## unsupported 10-cation-layer (101) slab cleaved from ferroelectric o-Hf0.5Zr0.5O2 (Pca21), polar axis: c, ordering: alternate Hf and Zr planes, adsorbates: none
one-shot HSE06 on r2SCAN+rVV10 orbitals and geometries results
remark: this method missed its lab check; the k-mesh can miss a band edge
ionisation energy (from the bulk band edge, polarization's positive face): 6.00 eV
ionisation energy (from the bulk band edge, polarization's negative face): 8.76 eV

## (11-20) slab in vacuum with 14 cation layers cleaved from bulk wurtzite ZnO (space group P6_3mc), no adsorbates
one-shot HSE06 on r2SCAN+rVV10 orbitals and geometries results
remark: this method missed its lab check; the k-mesh can miss a band edge
ionisation energy (from the bulk band edge, mean of both faces): 7.31 eV